Simulation summary

rearranged form of amorphous Si3N4 with NH2 and NH, one impact of a neutral 5 eV H atom, incident along the normal, aimed at a point 0.1 Å from the highest Si atom, on a line that passes 0.60 Å from H 0.7 Å above the top and 0.66 Å from N at the top, slab at 0 K, at the moment of the greatest force on the projectile by r²SCAN molecular dynamics (remark: one trajectory, not a mean; a learned potential made the glass) -> force experienced by the projectile 6.2 eV/Å, internuclear distance between the projectile and the closest H atom 0.82 angstrom, projectile depth below the topmost host atom (negative if above) -1.08 angstrom, E_kin of the projectile 2.58 eV